First-principles data

* Pd$_9$GaSn$_2$ (P4/mmm): r²SCAN E$_{form}$ -0.48 eV/atom